With DFT (r2SCAN), we obtain for scheelite-type GeO₄Th a net moment of 0.00 μB/atom.
Calculations on monoclinic CsNb₅O₁₃ (C2/m, monoclinic) with DFT (r2SCAN) yield a net moment of 0.00 μB/atom.
With r2SCAN+rVV10, we obtain for Be2C (Fm-3m) a net moment of 0.00 μB/atom.
With r2SCAN+U+rVV10, we obtain for orthorhombic O₅SbV (P2₁2₁2₁, orthorhombic) a net moment of 0.00 μB/atom.